When the Au_Mo defect in TaMoN (space group No. 129) (1 out of 8) is calculated with r²SCAN, the density of states within about 0.4 eV of the Fermi energy is 0.352 states/eV per atom.
We ran HSE03 on Ti5Ru8Al3 (space group No. 10) and found that its density of states within about 0.4 eV of the Fermi energy is 0.308 states/eV per atom.
We ran LDA on TiIrO4 (space group No. 31) and found that its density of states within about 0.4 eV of the Fermi energy is 0.318 states/eV per atom.
When the Ti_Ga defect in NiGa2O4 (space group No. 141) (1 out of 8) is calculated with r²SCAN, the density of states within about 0.4 eV of the Fermi energy is 0.389 states/eV per atom, the spin polarization around the Fermi energy is -99.99 %, the total spin moment per cell is 7 μ_B and the maximum site-projected spin moment is 1.558 μ_B.
When the Vac_Si× defect (site 1 of 2) in W3MoSi2C6 (space group No. 156) (48-atom supercell) is calculated with PBEsol, the density of states within about 0.4 eV of the Fermi energy is 0.435 states/eV per atom.
We ran PBEsol on Sc2Pt4AlGe (space group No. 38) and found that its density of states within about 0.4 eV of the Fermi energy is 0.307 states/eV per atom.
We ran HSE06 on the Vac_Al× defect (14-fold site) in ScFe4Al8 (space group No. 139) (26-atom supercell) and found that its density of states within about 0.4 eV of the Fermi energy is 0.344 states/eV per atom, its spin polarization around the Fermi energy is -19.38 %, its total spin moment per cell is 18.43 μ_B and its maximum site-projected spin moment is 2.643 μ_B.
When CoCuSn2 (space group P-6m2) is calculated with r²SCAN+rVV10, the density of states within about 0.4 eV of the Fermi energy is 0.657 states/eV per atom.
We ran MS-PBEl on the Ti_Hf defect in HfPd5Al (space group No. 123) (25% Ti-doped) and found that its density of states within about 0.4 eV of the Fermi energy is 0.246 states/eV per atom.
When the Co_Ge× defect in Co6BGe2 (space group No. 189) (27-atom supercell) is calculated with r²SCAN+rVV10, the density of states within about 0.4 eV of the Fermi energy is 0.787 states/eV per atom, the spin polarization around the Fermi energy is -68.11 %, the total spin moment per cell is 26.21 μ_B and the maximum site-projected spin moment is 1.913 μ_B.
We ran PBEsol on La4RhAg3 (space group No. 25) and found that its density of states within about 0.4 eV of the Fermi energy is 0.912 states/eV per atom.
When TiMo3S2Se6 (space group Cm) is calculated with GFN1-xTB (tight binding) (remark: doubtful: it relaxed to a cell whose proportions differ from the given one's by over 8%), the density of states within about 0.4 eV of the Fermi energy is 0.444 states/eV per atom.
When the Hf_W defect in W2B (space group No. 140) (1 out of 16) is calculated with SCAN, the density of states within about 0.4 eV of the Fermi energy is 0.469 states/eV per atom.
When Ca3CoRhO6 (space group No. 167) is calculated with PBEsol (remark: doubtful: the run may have ended in a false, metastable or unconverged electronic or spin state), the density of states within about 0.4 eV of the Fermi energy is 0.448 states/eV per atom and the spin polarization around the Fermi energy is -57.49 %.
We ran SOGGA on the Pt_Ni defect in Fe3Ni (space group No. 223) (25% Pt-doped) and found that its density of states within about 0.4 eV of the Fermi energy is 1.009 states/eV per atom, its spin polarization around the Fermi energy is -39.28 %, its total spin moment per cell is 33.03 μ_B and its maximum site-projected spin moment is 2.526 μ_B.
When the Va_Ge× defect (next to 2 Ge and 8 Ta) in Ta4VGe3 (space group No. 15) (32-atom supercell) is calculated with HSE06, the density of states within about 0.4 eV of the Fermi energy is 0.399 states/eV per atom.
When a neutral Pt vacancy (next to 3 Al, 5 Cu and 3 Pt) in Pt4Cu3Al3 (space group P1) (30-atom cell) is calculated with r²SCAN, the density of states within about 0.4 eV of the Fermi energy is 0.369 states/eV per atom.
When the Sb_Te defect in Pd2MnTe4 (space group No. 141) (1 out of 16) is calculated with HSE03, the density of states within about 0.4 eV of the Fermi energy is 0.513 states/eV per atom, the spin polarization around the Fermi energy is -15.98 %, the total spin moment per cell is 15.75 μ_B and the maximum site-projected spin moment is 4.489 μ_B.
When Ga substituting for B (next to 5 B and 1 C) in B13C2 (space group R-3m) (1 in 52) is calculated with BEEF-vdW, the density of states within about 0.4 eV of the Fermi energy is 0.180 states/eV per atom.
When the C_i× defect in CsAgCl3 (space group No. 139) (40-atom supercell) is calculated with PBEsol, the density of states within about 0.4 eV of the Fermi energy is 0.239 states/eV per atom.
When Cu substituting for Ni in IrRhNi2Al4 (space group P4/mmm) (1 in 8) is calculated with BLYP, the density of states within about 0.4 eV of the Fermi energy is 0.382 states/eV per atom.
We ran HSE06+D3(BJ) on the Ti_Zr defect in ZrTe3 (space group No. 11) (1 out of 8) and found that its density of states within about 0.4 eV of the Fermi energy is 0.220 states/eV per atom.
When Al substituting for Ge (5-fold site) in CaZn4Ge3 (space group P4/mmm) (1 in 12) is calculated with r²SCAN+SOC, the density of states within about 0.4 eV of the Fermi energy is 0.174 states/eV per atom.
When FeIrB (space group No. 43) is calculated with r²SCAN+rVV10, the density of states within about 0.4 eV of the Fermi energy is 0.475 states/eV per atom, the spin polarization around the Fermi energy is -53.75 % and the maximum site-projected spin moment is 2.976 μ_B.
When the Ag_Rh defect (site 2 of 3) in Sr2MgRh4As3 (space group No. 21) (1 out of 12) is calculated with HSE06, the density of states within about 0.4 eV of the Fermi energy is 0.421 states/eV per atom.
We ran r²SCAN on Sc substituting for Ta in C15 TaV2 (space group Fd-3m) (1 in 8) and found that its density of states within about 0.4 eV of the Fermi energy is 1.489 states/eV per atom.
When the Ca_La defect in SrLaCu2Sb2 (space group No. 164) (1 out of 4) is calculated with r²SCAN+SOC, the density of states within about 0.4 eV of the Fermi energy is 0.351 states/eV per atom.
We ran r²SCAN on the Vac_Hf× defect (site 3 of 3) in Hf3S4Te2 (space group No. 156) (36-atom supercell) (remark: doubtful: the cell, or its vacuum, may be too small for this result) and found that its density of states within about 0.4 eV of the Fermi energy is 0.182 states/eV per atom.
When Ti9Fe2Au16 (space group No. 12) (far configuration) is calculated with optB88-vdW, the density of states within about 0.4 eV of the Fermi energy is 0.512 states/eV per atom.
We ran r²SCAN+rVV10 on the Ge_i× defect in Y2Ni4SnGe3 (space group No. 115) (30-atom supercell) and found that its density of states within about 0.4 eV of the Fermi energy is 0.496 states/eV per atom.
We ran PBEsol on the Sn_Ge defect (site 1 of 2) in La8Ge5Te (space group No. 82) (1 out of 10) and found that its density of states within about 0.4 eV of the Fermi energy is 0.714 states/eV per atom.
We ran EV93 on the P_O defect (next to 1 Ir and 1 W) in IrWO5 (space group No. 6) (1 out of 20) and found that its density of states within about 0.4 eV of the Fermi energy is 0.297 states/eV per atom.